Computed values

Compound  System  Functional  Remark  Segregation energy relative to a substitutional site in bulk Cu (negative = favorable segregation) [eV]
Ni impurity at the Σ5 (210)[001] symmetric tilt grain boundary in face-centered cubic Cu  Cu substitutional site, 2.6 Å off the boundary plane, 1 solute/0.86 nm²  DFT (r2SCAN)  this method missed its lab check  0.05